Calculated properties

When CoGe2As4 (P-3m1, #164) is calculated with DFT (r2SCAN), the mass density is 5.67 g/cm3, the decomposition energy (negative if stable) is 148 meV/atom, the cohesive energy is 3.44 eV per atom and the total DOS at the Fermi energy is 0.22 per eV per atom. When Sc2SiTe (R-3m, #166) is calculated with DFT (PBEsol), the mass density is 4.60 g/cm3, the decomposition energy (negative if stable) is 89 meV/atom and the total DOS at the Fermi energy is 0.21 per eV per atom. We ran r²SCAN+U on Y3W3Mo2O20 (C2/c, #15) and found that its mass density is 5.74 g/cm3, its decomposition energy (negative if stable) is 62 meV/atom and its total DOS at the Fermi energy is 0.22 per eV per atom. When Zr2TaSn2C2 (R-3m, #166) is calculated with DFT (r2SCAN), the mass density is 8.80 g/cm3, the cohesive energy is 6.48 eV per atom and the total DOS at the Fermi energy is 0.292 per eV per atom. When MnV3O7 (Pnma, #62) is calculated with r²SCAN+U, the mass density is 3.93 g/cm3 and the decomposition energy (negative if stable) is 14 meV/atom. We ran r²SCAN+U on AlIrV2O8 (C2/m) and found that its mass density is 5.41 g/cm3 and its decomposition energy (negative if stable) is 37 meV/atom. We ran B3LYP on Cd11Zn12BO23N (R3) and found that its mass density is 6.06 g/cm3 and its decomposition energy (negative if stable) is 101 meV/atom. When Hf6W3Mo2Re6Zn (C2) is calculated with DFT (r2SCAN), the mass density is 15.87 g/cm3, the decomposition energy (negative if stable) is 12 meV/atom, the cohesive energy is 6.99 eV per atom and the total DOS at the Fermi energy is 0.54 per eV per atom. When Y2VO4(AsO4) (I-4m2) is calculated with DFT (r2SCAN), the mass density is 4.52 g/cm3, the decomposition energy (negative if stable) is 0 meV/atom and the cohesive energy is 6.17 eV per atom. We ran DFT (r2SCAN) on InGa7O11F2 (C2/m) and found that its mass density is 5.86 g/cm3, its decomposition energy (negative if stable) is 41 meV/atom and its cohesive energy is 4.72 eV per atom. We ran r²SCAN+rVV10 on Ge2SiSe4Br4 (P2221) and found that its mass density is 3.83 g/cm3, its decomposition energy (negative if stable) is 33 meV/atom and its cohesive energy is 3.23 eV per atom. When BaPaTaO6 (Pna21, #33) is calculated with DFT (r2SCAN), the mass density is 7.63 g/cm3, the decomposition energy (negative if stable) is 31 meV/atom and the cohesive energy is 7.22 eV per atom. We ran rev-vdW-DF2 on Sn2TeI2 (R-3m, #166) and found that its mass density is 5.49 g/cm3 and its decomposition energy (negative if stable) is 12 meV/atom. We ran DFT (r2SCAN) on Cu4Zn2InO8 (I4/mmm, #139) and found that its mass density is 5.31 g/cm3, its decomposition energy (negative if stable) is 122 meV/atom, its cohesive energy is 3.95 eV per atom and its total DOS at the Fermi energy is 0.17 per eV per atom. We ran DFT (r2SCAN) on WPd8 (I4/mmm) and found that its mass density is 12.85 g/cm3, its decomposition energy (negative if stable) is -57 meV/atom, its cohesive energy is 4.64 eV per atom and its total DOS at the Fermi energy is 0.65 per eV per atom. When GaHfTaN4 (Imma, #74) is calculated with DFT (r2SCAN), the mass density is 9.54 g/cm3, the decomposition energy (negative if stable) is 105 meV/atom and the cohesive energy is 6.37 eV per atom.